CrP5O15 [P2_1/m]
functional: r2SCAN+U+rVV10
CB effective mass mn* within the layers: 12 m_0
electron DOS mass mde: 6.8 m_0
conduction-band effective DOS at room temperature: 4.5e+20 cm^-3
ΔE to next CB (same spin): 0.18 eV
separation between Ec↑ and Ec↓: 0.00 eV
effective mass of holes: 8.4 m_0

C12H18Cu4I4N4 [P-1]
functional: r2SCAN+rVV10
CB effective mass mn* within the layers: 0.79 m_0
electron DOS mass mde: 1.3 m_0
conduction-band effective DOS at room temperature: 3.7e+19 cm^-3
energy offset of the second conduction band from the first: 0.11 eV
effective mass of holes: 2.0 m_0
in-plane effective mass of holes: 1.4 m_0

GeSi2As3 [C2/m]
functional: r2SCAN+rVV10
CB effective mass mn* within the layers: 0.31 m_0
electron DOS mass mde: 0.66 m_0
conduction-band effective DOS at room temperature: 1.3e+19 cm^-3
energy offset of the second conduction band from the first: 0.11 eV
effective mass of holes: 0.63 m_0
in-plane effective mass of holes: 0.90 m_0

Na(NH3)I [P2_1/m]
functional: r2SCAN+rVV10
CB effective mass mn* within the layers: 0.36 m_0
electron DOS mass mde: 0.35 m_0
conduction-band effective DOS at room temperature: 5.2e+18 cm^-3
energy offset of the second conduction band from the first: 1.33 eV
effective mass of holes: 1.5 m_0
in-plane effective mass of holes: 1.3 m_0

TlHIF7 [P-1]
functional: r²SCAN
CB effective mass mn* within the layers: 2.7 m_0
electron DOS mass mde: 5.0 m_0
conduction-band effective DOS at room temperature: 2.8e+20 cm^-3
energy offset of the second conduction band from the first: 0.00 eV
effective mass of holes: 4.0 m_0
in-plane effective mass of holes: 3.4 m_0

Np2H2BrCl3 [Pm]
functional: r2SCAN+rVV10
CB effective mass mn* within the layers: 7.5 m_0
electron DOS mass mde: 13 m_0
conduction-band effective DOS at room temperature: 1.2e+21 cm^-3
ΔE to next CB (same spin): 0.00 eV
separation between Ec↑ and Ec↓: 0.01 eV
effective mass of holes: 13 m_0

C2H3CuN4 [P2_1/c]
functional: r2SCAN+rVV10
CB effective mass mn* within the layers: 2.3 m_0
electron DOS mass mde: 2.7 m_0
conduction-band effective DOS at room temperature: 1.1e+20 cm^-3
energy offset of the second conduction band from the first: 0.00 eV
effective mass of holes: 3.1 m_0
in-plane effective mass of holes: 2.1 m_0

LaBi3O4I4 [Amm2]
functional: r2SCAN+rVV10
CB effective mass mn* within the layers: 0.22 m_0
electron DOS mass mde: 0.32 m_0
conduction-band effective DOS at room temperature: 4.6e+18 cm^-3
energy offset of the second conduction band from the first: 1.50 eV
effective mass of holes: 0.89 m_0
in-plane effective mass of holes: 0.59 m_0

LiBiO2 [Ibam]
functional: r2SCAN+rVV10
CB effective mass mn* within the layers: 0.22 m_0
electron DOS mass mde: 1.6 m_0
conduction-band effective DOS at room temperature: 5.2e+19 cm^-3
energy offset of the second conduction band from the first: 0.01 eV
effective mass of holes: 1.1 m_0
in-plane effective mass of holes: 0.73 m_0

Nb2AsS10 [P21212]
functional: r2SCAN+rVV10
CB effective mass mn* within the layers: 1.1 m_0
electron DOS mass mde: 1.1 m_0
conduction-band effective DOS at room temperature: 2.8e+19 cm^-3
energy offset of the second conduction band from the first: 0.00 eV
effective mass of holes: 3.0 m_0
in-plane effective mass of holes: 2.1 m_0

SrTe2F10 [C2/c]
functional: r2SCAN+rVV10
CB effective mass mn* within the layers: 1.1 m_0
electron DOS mass mde: 2.0 m_0
conduction-band effective DOS at room temperature: 6.9e+19 cm^-3
energy offset of the second conduction band from the first: 0.24 eV
effective mass of holes: 2.8 m_0
in-plane effective mass of holes: 3.1 m_0

TaO2I [Cmcm]
functional: r2SCAN+rVV10
CB effective mass mn* within the layers: 0.33 m_0
electron DOS mass mde: 1.2 m_0
conduction-band effective DOS at room temperature: 3.4e+19 cm^-3
energy offset of the second conduction band from the first: 0.31 eV
effective mass of holes: 0.85 m_0
in-plane effective mass of holes: 0.65 m_0